When AlGa₂InO₆ (C2/c, #15) is calculated with r²SCAN, the volume is 11 Å³/atom.
When Ag₅SbPON (P2₁, #4) is calculated with r2SCAN+rVV10, the formation energy is -0.2 eV/atom.
We ran r²SCAN on Mg4Mn3Ga3 (Cmmm) and found that its density is 4.44 g/cm³, its energy above competing phases is 21 meV/atom, its cohesive energy is 2.65 eV/atom and its states at Fermi level is 0.47 per eV per atom.
We ran r2SCAN+rVV10 on CsBi2VO6 (P21/m) and found that its density is 6.39 g/cm³, its energy above competing phases is 45 meV/atom and its cohesive energy is 4.73 eV/atom.
We ran r²SCAN on a (111)-oriented surface of Ir₃Mn₄Ge (Pmmm, #47) and found that its work function is 4.3 eV.
We ran r²SCAN on ZnBaO (Cmcm, #63) and found that its volume is 19 Å³/atom.
We ran r²SCAN on BaZn4O5 (I-4) and found that its calculated least direct gap is 1.94 eV.
We ran r²SCAN on ScGa5As (P21/c) and found that its net magnetic moment is 0.0 μB/atom.